compound & symmetry & case & method & remark & result \\
\hline
BaPtAl2 & No. 160 & neutral Ba vacancy, 32-atom cell & hybrid DFT (HSE06) & - & electronic DOS in a window of about ±0.4 eV centered on the Fermi energy 0.462 states/eV per atom \\
Zr2Ni2GaSb & I-42d & (110) surface, 10.5 Å film & DFT (LDA) & doubtful: it includes the strain energy of another functional's geometry & γ_surf 2.12 J/m^2 \\
Tl4SSe & C2/m & (010) surface, 4.4 Å film & DFT-PBEsol & - & CBM depth below vacuum 3.47 eV \\
RhPtGe (110) surface & No. 216 & 6.1 Å film & r2SCAN+SOC & - & work function 5.15 eV \\